DFT results

r2SCAN+rVV10 predicts that C12H8ClNO2S2 (P-1) has an average volume of carbon atoms by Bader partitioning of 10.6 Å3, an average volume of hydrogen atoms by Bader partitioning of 6.3 Å3, an average volume of oxygen atoms by Bader partitioning of 15.4 Å3, an average volume of nitrogen atoms by Bader partitioning of 7.1 Å3, an average volume of sulfur atoms by Bader partitioning of 24.2 Å3 and an average volume of chlorine atoms by Bader partitioning of 28.9 Å3. r2SCAN+rVV10 shifted to the HSE06 gap predicts that C₁₀H₈O₆Pb (C2/c) has an index of refraction at 589 nm for light polarized 20° from the c-axis of 1.76, a n (E ∥ b, λ = 589 nm) of 1.88 and an index of refraction at 30° to the a-axis for a wavelength of 589 nm of 1.91. r2SCAN gives GaAu₈Cu₆ (R3̄) a minimum copper–gallium bond distance d_min of 2.47 angstrom and a minimum copper–gold bond distance d_min of 2.60 angstrom. r2SCAN+U predicts that TlCr2HfO8 (P2/c) has a Tl 6s orbital occupancy per atom of 1.9, an occupied Tl 6s band center relative to the Fermi level of -4.16 eV, a Tl 6p orbital occupancy per atom of 0.4, an occupied Tl 6p band center relative to the Fermi level of -4.87 eV, a Cr 3d orbital occupancy per atom of 3.9 and an occupied Cr 3d band center relative to the Fermi level of -5.73 eV. r2SCAN+rVV10 gives InSb₂Te₄ (Cmcm) a bare intraband plasma frequency ħω_p of 2.72 eV, a smallest principal value of unscreened ħω_p of 1.82 eV, a lowest volume plasmon energy E_p of 15.22 eV, a fraction of incident sunlight absorbed by an opaque specimen of 36 %, a fraction of daylight transmitted by a 10-nm-thick film of 12 % and an energy width ΔE of the hyperbolic window of 0.00 eV. r2SCAN+rVV10 predicts that Ba8PtO2 (C2/m) has a Drude plasma frequency of 1.46 eV, an RMS Fermi velocity of 2.58 ×10⁵ m/s, a bulk resistivity × electron mean free path of 64.1 ×10⁻¹⁶ Ω m², a lowest free-carrier plasma energy of 1.25 eV, a maximum plasma frequency of 1.78 eV and a resistivity–mean free path product along the best axis of 45.6 ×10⁻¹⁶ Ω m². r2SCAN gives Fe6Ge2N (P4/mmm) a ρλ along the worst axis of 32.1 ×10⁻¹⁶ Ω m² and a degree of spin polarization of the current of 23 %. r2SCAN+U gives Cu₃NiO₆H₆Br₂ (R3̄m) a Cu 3d orbital occupancy per atom of 9.2, an occupied Cu 3d band center relative to the valence band maximum of -3.45 eV, a Ni 3d orbital occupancy per atom of 8.2, an occupied Ni 3d band center relative to the valence band maximum of -2.50 eV, an O 2p orbital occupancy per atom of 5.1 and an occupied O 2p band center relative to the valence band maximum of -3.83 eV.